Relaxed structures from a DFT study of interstitial F at the 90° Shockley partial in Si (Fd-3m)

They can include metastable forms and reference structures, such as a clean host or a free molecule. Learned potentials proposed many of the starting structures, and made any amorphous part.

The defect in the dipole's cell (FSi576, net moment 1 μB), relaxed in r2SCAN:
577
Lattice="18.8433 -18.9121 -0.0004 21.0148 18.9121 -0.0003 0 0 15.3992" pbc="T T T"
Si 16.447 -13.005 0.032
Si 23.083 -12.991 0.044
Si 18.663 -12.212 0.033
Si 25.254 -12.155 0.044
Si 11.922 -9.869 0.021
Si 18.63 -9.853 -0.001
Si 25.223 -9.821 0.005
Si 7.474 -6.657 0.04
Si 9.706 -5.793 0.039
Si 32.929 6.638 0.024
Si 26.249 9.057 0.001
Si 28.488 9.858 0.02
Si 15.168 12.189 0.012
Si 21.762 12.202 0.02
Si 23.976 12.994 0.035
Si 17.297 15.295 0.006
Si 19.459 16.139 0.046
Si 21.011 -16.155 0.082
Si 16.54 -15.363 0.067
Si 9.699 -3.376 0.062
Si 5.078 -2.749 0.092
Si 38.055 -0.41 0.085
Si 35.833 0.393 0.061
Si 35.341 2.726 0.064
Si 8.647 2.9 0.129
Si 4.342 3.568 0.093
Si 23.885 15.354 0.067
Si 4.755 -0.393 0.242
Si 2.503 0.402 0.159
Si 9.097 0.622 0.525
Si 11.362 0.631 1.428
Si 15.736 -0.399 1.706
Si 13.146 -3.479 1.827
Si 15.444 -2.746 1.831
Si 22.328 -0.391 1.829
Si 17.994 0.391 1.781
Si 24.555 0.415 1.832
Si 18.273 2.741 1.833
Si 11.773 2.913 1.79
Si 13.987 3.598 1.814
Si 15.261 -12.278 1.946
Si 15.261 -9.889 1.92
Si 21.943 -9.845 1.926
Si 28.524 -9.786 1.883
Si 17.498 -9.088 1.917
Si 10.807 -9.036 1.945
Si 24.139 -9.032 1.924
Si 30.754 -6.776 1.891
Si 17.538 -6.718 1.883
Si 24.158 -6.685 1.897
Si 13.081 -5.862 1.877
Si 19.77 -5.919 1.885
Si 26.363 -5.901 1.885
Si 32.915 -5.898 1.925
Si 19.874 -3.557 1.856
Si 26.435 -3.555 1.877
Si 28.64 -2.794 1.886
Si 22.105 -2.747 1.864
Si 28.697 -0.412 1.85
Si 31.66 2.613 1.944
Si 24.922 2.755 1.874
Si 20.509 3.543 1.854
Si 27.216 3.505 1.889
Si 34.034 5.778 1.95
Si 14.049 5.938 1.852
Si 20.623 5.902 1.88
Si 27.31 5.878 1.909
Si 29.574 6.63 1.939
Si 16.254 6.706 1.871
Si 22.855 6.695 1.893
Si 9.688 6.808 1.871
Si 29.599 9.032 1.945
Si 16.278 9.051 1.899
Si 22.896 9.058 1.918
Si 11.912 9.819 1.883
Si 18.481 9.841 1.911
Si 25.126 9.846 1.93
Si 18.453 12.192 1.937
Si 17.696 -16.154 1.988
Si 19.893 -15.355 1.998
Si 19.785 -12.999 1.961
Si 21.982 -12.2 1.962
Si 10.825 -6.63 1.952
Si 6.321 -5.888 1.97
Si 6.254 -3.516 2.005
Si 32.866 -3.532 1.954
Si 35.099 -2.877 1.961
Si 8.473 -2.651 2.022
Si 34.975 -0.549 2.005
F 33.383 -0.187 1.965
Si 30.911 0.334 1.967
Si 39.047 0.4 2.045
Si 5.443 2.769 2.027
Si 34.03 3.351 1.963
Si 7.569 3.666 2.041
Si 7.51 5.998 1.974
Si 25.11 12.215 1.956
Si 20.65 12.989 1.95
Si 20.556 15.343 1.979
Si 22.749 16.144 1.998
Si 1.437 -0.407 2.075
Si 5.823 0.423 2.19
Si 8.098 -0.312 2.382
Si 12.375 -0.305 3.425
Si 14.668 0.404 3.609
Si 12.027 -2.649 3.743
Si 19.047 -0.406 3.728
Si 14.991 2.749 3.733
Si 10.772 3.763 3.74
Si 18.623 -9.859 3.845
Si 14.155 -9.068 3.839
Si 20.838 -9.062 3.845
Si 27.417 -9.046 3.809
Si 14.189 -6.683 3.806
Si 20.864 -6.705 3.815
Si 27.416 -6.728 3.803
Si 29.632 -6.046 3.794
Si 16.441 -5.915 3.803
Si 23.075 -5.901 3.818
Si 29.636 -3.74 3.784
Si 16.54 -3.55 3.766
Si 23.164 -3.548 3.794
Si 18.797 -2.76 3.779
Si 25.376 -2.756 3.796
Si 25.526 -0.401 3.785
Si 21.287 0.407 3.763
Si 27.721 0.372 3.776
Si 28.281 2.688 3.843
Si 21.581 2.756 3.787
Si 17.213 3.537 3.762
Si 23.837 3.553 3.805
Si 17.318 5.894 3.793
Si 23.954 5.914 3.823
Si 10.778 6.068 3.783
Si 12.997 6.743 3.784
Si 19.535 6.689 3.809
Si 26.205 6.688 3.839
Si 19.573 9.046 3.835
Si 13.001 9.062 3.806
Si 21.788 9.841 3.848
Si 15.191 9.855 3.818
Si 15.162 12.196 3.841
Si 21.013 -16.156 3.928
Si 16.523 -15.374 3.89
Si 16.436 -13.014 3.871
Si 23.083 -12.993 3.892
Si 18.654 -12.219 3.875
Si 25.254 -12.157 3.892
Si 11.918 -9.875 3.863
Si 25.221 -9.824 3.851
Si 7.475 -6.657 3.89
Si 9.707 -5.793 3.888
Si 9.7 -3.376 3.911
Si 5.079 -2.751 3.941
Si 31.756 -2.844 3.914
Si 35.318 2.714 3.884
Si 30.624 3.4 3.912
Si 4.343 3.567 3.94
Si 30.673 5.806 3.888
Si 32.922 6.629 3.872
Si 26.247 9.063 3.857
Si 28.488 9.858 3.873
Si 21.763 12.2 3.873
Si 17.359 12.963 3.878
Si 23.977 12.991 3.886
Si 17.285 15.301 3.923
Si 23.886 15.351 3.918
Si 19.448 16.141 3.912
Si 37.986 -0.412 3.975
Si 2.51 0.402 4.003
Si 35.725 0.371 4.009
Si 8.647 2.899 3.978
Si 4.76 -0.394 4.087
Si 31.133 -0.6 4.214
Si 9.098 0.621 4.374
Si 11.361 0.631 5.277
Si 28.993 -0.637 5.422
Si 15.736 -0.399 5.566
Si 11.772 2.914 5.64
Si 28.517 -9.791 5.731
Si 30.731 -6.777 5.726
Si 17.55 -6.701 5.734
Si 24.15 -6.704 5.743
Si 13.082 -5.862 5.726
Si 19.78 -5.909 5.738
Si 26.353 -5.937 5.728
Si 26.403 -3.605 5.714
Si 13.146 -3.48 5.677
Si 19.882 -3.55 5.711
Si 28.612 -2.924 5.695
Si 15.444 -2.747 5.685
Si 22.114 -2.744 5.721
Si 22.334 -0.39 5.707
Si 17.995 0.391 5.651
Si 24.56 0.418 5.725
Si 18.273 2.741 5.69
Si 24.922 2.759 5.738
Si 20.508 3.543 5.717
Si 13.985 3.599 5.665
Si 14.047 5.939 5.706
Si 20.623 5.902 5.737
Si 16.251 6.71 5.716
Si 9.684 6.805 5.72
Si 16.275 9.056 5.741
Si 11.9 9.818 5.727
Si 17.687 -16.152 5.823
Si 19.886 -15.355 5.838
Si 13.083 -13.031 5.797
Si 19.78 -13 5.805
Si 15.31 -12.222 5.793
Si 21.978 -12.204 5.809
Si 15.287 -9.851 5.768
Si 21.938 -9.851 5.774
Si 17.518 -9.065 5.766
Si 10.81 -9.037 5.793
Si 24.133 -9.045 5.772
Si 10.827 -6.63 5.8
Si 32.911 -5.971 5.777
Si 6.322 -5.888 5.821
Si 32.856 -3.639 5.811
Si 34.996 -2.778 5.823
Si 31.932 2.674 5.815
Si 27.211 3.52 5.765
Si 34.168 3.508 5.811
Si 27.309 5.888 5.772
Si 7.507 5.996 5.823
Si 29.571 6.644 5.807
Si 22.855 6.695 5.754
Si 29.599 9.041 5.802
Si 22.896 9.057 5.774
Si 18.481 9.835 5.764
Si 25.127 9.844 5.789
Si 18.456 12.182 5.796
Si 25.111 12.214 5.81
Si 20.65 12.991 5.8
Si 20.559 15.346 5.832
Si 22.752 16.146 5.847
Si 6.254 -3.516 5.854
Si 8.473 -2.651 5.871
Si 1.448 -0.405 5.914
Si 34.598 -0.435 5.918
Si 39.065 0.406 5.881
Si 5.442 2.769 5.876
Si 7.568 3.665 5.89
Si 32.292 0.325 6.014
Si 5.823 0.423 6.038
Si 8.098 -0.312 6.231
Si 12.368 -0.306 7.274
Si 28.067 0.307 7.447
Si 14.656 0.405 7.459
Si 29.641 -6.047 7.65
Si 29.649 -3.744 7.63
Si 16.545 -3.544 7.619
Si 23.197 -3.532 7.644
Si 18.805 -2.755 7.634
Si 25.419 -2.739 7.635
Si 12.025 -2.65 7.592
Si 19.066 -0.403 7.596
Si 25.76 -0.396 7.558
Si 21.32 0.402 7.644
Si 14.986 2.75 7.583
Si 28.39 2.662 7.639
Si 21.591 2.753 7.647
Si 17.205 3.541 7.611
Si 10.77 3.764 7.591
Si 17.313 5.898 7.64
Si 10.775 6.069 7.634
Si 12.992 6.751 7.634
Si 16.561 -15.352 7.747
Si 16.458 -12.992 7.722
Si 23.081 -12.991 7.741
Si 18.672 -12.205 7.726
Si 25.253 -12.156 7.742
Si 11.929 -9.854 7.716
Si 18.637 -9.845 7.695
Si 25.223 -9.822 7.701
Si 14.167 -9.054 7.69
Si 20.851 -9.051 7.695
Si 27.419 -9.045 7.661
Si 7.475 -6.653 7.742
Si 14.195 -6.673 7.657
Si 20.881 -6.692 7.666
Si 27.422 -6.725 7.655
Si 16.448 -5.907 7.655
Si 23.096 -5.888 7.666
Si 9.707 -5.793 7.737
Si 35.366 2.755 7.74
Si 30.725 3.394 7.726
Si 23.85 3.545 7.672
Si 30.713 5.806 7.724
Si 23.959 5.908 7.682
Si 19.531 6.691 7.661
Si 26.212 6.679 7.704
Si 32.949 6.659 7.723
Si 19.571 9.046 7.687
Si 12.994 9.073 7.656
Si 26.25 9.058 7.716
Si 15.195 9.837 7.672
Si 21.784 9.846 7.698
Si 28.488 9.863 7.727
Si 15.169 12.17 7.695
Si 21.762 12.204 7.722
Si 17.349 12.989 7.711
Si 23.975 12.996 7.736
Si 17.261 15.34 7.739
Si 21.007 -16.153 7.774
Si 9.7 -3.377 7.76
Si 31.79 -2.89 7.753
Si 5.08 -2.748 7.79
Si 37.991 -0.4 7.788
Si 2.511 0.404 7.848
Si 35.745 0.402 7.779
Si 8.645 2.901 7.829
Si 4.34 3.568 7.788
Si 23.887 15.355 7.768
Si 19.438 16.151 7.751
Si 4.761 -0.391 7.935
Si 31.365 -0.604 8.058
Si 9.096 0.623 8.224
Si 11.358 0.631 9.128
Si 29.187 -0.595 9.293
Si 15.725 -0.398 9.412
Si 13.145 -3.478 9.528
Si 28.674 -2.872 9.544
Si 15.442 -2.745 9.534
Si 22.468 -0.393 9.543
Si 17.978 0.396 9.493
Si 18.265 2.746 9.537
Si 11.77 2.914 9.49
Si 13.982 3.602 9.515
Si 15.33 -12.204 9.645
Si 15.299 -9.835 9.619
Si 21.949 -9.841 9.625
Si 28.517 -9.788 9.584
Si 17.529 -9.053 9.616
Si 10.814 -9.029 9.645
Si 24.145 -9.03 9.623
Si 30.731 -6.765 9.591
Si 17.561 -6.691 9.584
Si 24.171 -6.685 9.594
Si 32.924 -5.99 9.628
Si 13.083 -5.858 9.577
Si 19.794 -5.9 9.587
Si 26.377 -5.907 9.579
Si 26.452 -3.566 9.561
Si 19.904 -3.541 9.56
Si 22.144 -2.736 9.57
Si 24.773 0.383 9.551
Si 24.987 2.737 9.579
Si 20.501 3.547 9.561
Si 27.293 3.452 9.595
Si 27.343 5.844 9.614
Si 14.044 5.942 9.555
Si 20.619 5.902 9.583
Si 29.595 6.635 9.644
Si 16.251 6.704 9.569
Si 22.85 6.701 9.599
Si 9.683 6.807 9.572
Si 16.278 9.046 9.594
Si 29.607 9.038 9.647
Si 22.895 9.062 9.62
Si 11.898 9.827 9.585
Si 18.477 9.845 9.609
Si 25.124 9.853 9.634
Si 18.449 12.198 9.632
Si 20.647 12.996 9.646
Si 17.703 -16.144 9.68
Si 19.898 -15.348 9.693
Si 13.106 -13.006 9.65
Si 19.789 -12.992 9.658
Si 21.986 -12.195 9.661
Si 10.827 -6.625 9.652
Si 6.321 -5.882 9.669
Si 32.877 -3.664 9.656
Si 6.255 -3.512 9.703
Si 35.012 -2.773 9.666
Si 8.474 -2.65 9.72
Si 34.761 -0.41 9.733
Si 39.06 0.411 9.713
Si 31.989 2.691 9.655
Si 5.438 2.77 9.726
Si 34.206 3.539 9.662
Si 7.564 3.666 9.74
Si 7.505 5.998 9.674
Si 25.111 12.221 9.657
Si 20.553 15.351 9.673
Si 22.748 16.149 9.693
Si 1.443 -0.401 9.756
Si 32.535 0.37 9.78
Si 5.824 0.424 9.887
Si 8.098 -0.311 10.081
Si 12.365 -0.305 11.126
Si 14.653 0.405 11.308
Si 12.023 -2.649 11.443
Si 19.074 -0.402 11.412
Si 21.332 0.402 11.433
Si 14.985 2.75 11.432
Si 10.768 3.763 11.441
Si 18.642 -9.84 11.547
Si 14.172 -9.048 11.541
Si 20.856 -9.045 11.546
Si 27.424 -9.03 11.513
Si 14.198 -6.669 11.507
Si 20.89 -6.686 11.516
Si 27.43 -6.706 11.51
Si 29.645 -6 11.513
Si 16.451 -5.904 11.503
Si 23.107 -5.881 11.517
Si 29.651 -3.683 11.514
Si 16.548 -3.542 11.464
Si 23.222 -3.523 11.494
Si 18.808 -2.753 11.474
Si 25.454 -2.731 11.494
Si 25.918 -0.407 11.47
Si 28.367 0.265 11.468
Si 28.454 2.65 11.52
Si 21.597 2.753 11.475
Si 17.204 3.542 11.463
Si 23.857 3.544 11.486
Si 17.312 5.899 11.494
Si 23.961 5.907 11.514
Si 10.774 6.069 11.484
Si 19.53 6.692 11.506
Si 26.214 6.678 11.522
Si 12.991 6.751 11.486
Si 19.571 9.046 11.528
Si 12.994 9.074 11.509
Si 26.251 9.059 11.549
Si 15.198 9.829 11.524
Si 21.784 9.846 11.545
Si 15.177 12.159 11.548
Si 21.009 -16.151 11.63
Si 16.569 -15.346 11.603
Si 16.464 -12.986 11.577
Si 23.084 -12.987 11.593
Si 18.677 -12.2 11.579
Si 25.256 -12.149 11.593
Si 11.934 -9.847 11.568
Si 25.228 -9.814 11.553
Si 7.474 -6.651 11.587
Si 9.707 -5.792 11.589
Si 9.698 -3.376 11.612
Si 31.816 -2.879 11.581
Si 5.08 -2.747 11.638
Si 38.028 -0.395 11.645
Si 35.801 0.415 11.646
Si 35.377 2.762 11.599
Si 30.762 3.409 11.568
Si 4.342 3.571 11.642
Si 30.731 5.816 11.567
Si 32.962 6.671 11.575
Si 28.488 9.867 11.566
Si 21.762 12.205 11.568
Si 17.353 12.986 11.559
Si 23.975 12.997 11.583
Si 17.27 15.337 11.584
Si 23.887 15.356 11.613
Si 19.444 16.152 11.601
Si 31.613 -0.558 11.682
Si 2.512 0.406 11.692
Si 8.643 2.9 11.678
Si 4.761 -0.391 11.782
Si 9.092 0.622 12.076
Si 11.355 0.631 12.98
Si 15.734 -0.399 13.253
Si 17.994 0.393 13.326
Si 24.671 0.399 13.324
Si 11.77 2.914 13.34
Si 28.517 -9.785 13.434
Si 30.728 -6.755 13.446
Si 17.558 -6.694 13.433
Si 24.165 -6.69 13.449
Si 13.083 -5.86 13.428
Si 19.79 -5.902 13.434
Si 26.371 -5.914 13.439
Si 26.436 -3.576 13.433
Si 13.146 -3.479 13.377
Si 19.897 -3.543 13.402
Si 15.443 -2.746 13.381
Si 22.135 -2.738 13.407
Si 22.406 -0.389 13.35
Si 18.273 2.742 13.381
Si 24.954 2.747 13.404
Si 20.51 3.545 13.4
Si 27.246 3.494 13.4
Si 13.983 3.6 13.364
Si 14.046 5.939 13.403
Si 20.623 5.903 13.428
Si 27.323 5.872 13.44
Si 16.251 6.709 13.424
Si 22.856 6.696 13.44
Si 9.684 6.809 13.421
Si 11.897 9.835 13.434
Si 17.695 -16.147 13.542
Si 13.103 -13.01 13.505
Si 19.786 -12.995 13.512
Si 15.326 -12.208 13.499
Si 21.983 -12.198 13.513
Si 15.296 -9.839 13.471
Si 21.946 -9.843 13.477
Si 17.526 -9.056 13.467
Si 10.812 -9.034 13.496
Si 24.142 -9.033 13.475
Si 10.827 -6.628 13.503
Si 32.926 -5.991 13.472
Si 6.32 -5.886 13.519
Si 32.88 -3.668 13.495
Si 28.652 -2.889 13.467
Si 35.016 -2.786 13.51
Si 31.977 2.703 13.509
Si 34.201 3.535 13.522
Si 7.507 5.998 13.524
Si 29.577 6.651 13.469
Si 29.6 9.047 13.487
Si 16.276 9.054 13.453
Si 22.896 9.058 13.466
Si 18.482 9.834 13.454
Si 25.127 9.846 13.478
Si 18.46 12.181 13.472
Si 25.11 12.216 13.505
Si 20.652 12.991 13.495
Si 20.564 15.346 13.517
Si 22.756 16.148 13.542
Si 19.892 -15.35 13.551
Si 6.252 -3.514 13.554
Si 8.471 -2.65 13.571
Si 29.18 -0.616 13.629
Si 1.465 -0.401 13.609
Si 34.764 -0.425 13.559
Si 32.549 0.39 13.567
Si 39.092 0.413 13.566
Si 5.44 2.77 13.578
Si 7.567 3.666 13.591
Si 5.815 0.423 13.74
Si 8.092 -0.312 13.933
Si 12.371 -0.306 14.973
Si 31.205 -0.611 15.146
Si 14.663 0.404 15.153
Si 16.543 -3.547 15.312
Si 23.18 -3.54 15.345
Si 18.803 -2.758 15.321
Si 25.395 -2.745 15.347
Si 12.025 -2.649 15.292
Si 19.064 -0.405 15.259
Si 25.599 -0.393 15.3
Si 21.315 0.403 15.276
Si 27.818 0.368 15.264
Si 14.99 2.749 15.28
Si 28.305 2.694 15.342
Si 21.591 2.754 15.324
Si 17.211 3.538 15.309
Si 23.85 3.544 15.334
Si 10.771 3.764 15.291
Si 17.317 5.896 15.342
Si 10.777 6.07 15.333
Si 12.995 6.749 15.332
Si 14.159 -9.064 15.391
Si 20.844 -9.056 15.397
Si 27.418 -9.042 15.365
Si 14.191 -6.68 15.358
Si 20.873 -6.699 15.366
Si 27.419 -6.722 15.366
Si 29.636 -6.039 15.385
Si 16.444 -5.912 15.352
Si 23.085 -5.893 15.367
Si 29.644 -3.734 15.394
Si 31.779 -2.865 15.381
Si 30.638 3.421 15.372
Si 30.68 5.82 15.393
Si 23.959 5.907 15.363
Si 19.534 6.691 15.356
Si 26.212 6.677 15.374
Si 19.572 9.048 15.382
Si 12.999 9.07 15.352
Si 21.786 9.843 15.394
Si 15.193 9.85 15.382
Si 17.366 12.958 15.396
